Formula & Symmetry & Case & Functional & Result \\
\hline
Ge$_{3}$N$_{8}$Si$_{2}$Sn & No. 6 & neutral N interstitial, 28-atom simulation cell & HSE & computed largest energy gap near the Fermi level 2.515 eV; computed occupied-unoccupied gap 2.515 eV; total magnetic moment per cell 1 μB; maximum spin magnetic moment on a single atom 0.401 μB \\
barium strontium titanium oxide BaSrTiO$_{4}$ & No. 107 & (100)-oriented surface, 3.9 Å thick & GGA-PBEsol & computed smallest direct gap 3.005 eV \\